tetragonal Sc4IrPd3 (#123)
functional: GGA-PBEsol
remark: doubtful
density of states within about 0.2 eV of the Fermi energy: 0.566 states/eV per atom

trigonal TlCdRhCl6 (#149), (10-10) biaxial strain, ε = +1%
functional: PET-OMAD-S (machine-learned potential)
remark: without LO-TO splitting
ω_max(Γ): 312 1/cm

tetragonal Sr3Lu2Ag2O5Se2 (#139)
functional: SevenNet-l3i5 (machine-learned potential)
elastic modulus C44: 27.73 GPa
Hill-averaged Poisson ratio: 0.308
polycrystalline longitudinal elastic wave velocity vl: 4.228 km/s
transverse sound velocity vt of the polycrystalline aggregate: 2.225 km/s
Debye temperature (elastic): 279.8 K

trigonal TiAl2Si2 (#164)
functional: DFT-LDA
formation energy per atom: -0.1 eV atom⁻¹

Pb2Sn2SSe3 (Pmm2), +0.75% uniaxial strain along [010]
functional: r²SCAN
distance from selenium to the furthest atom in its first coordination sphere: 3.231 Å
avg. transverse strain εT: -0.010 %

orthorhombic TlPSSe2 (#71)
functional: TM
calculated band gap Eg: 1.1 eV

tetragonal Mn2RuAl3 (#123)
functional: MACE-MPA-0 (machine-learned potential)
compression modulus: 121 GPa

monoclinic Ba2LaNbO6 (#12), +2% [010] uniaxial strain
functional: DD-RSH-CAM+SOC
calculated band gap Eg: 5.7 eV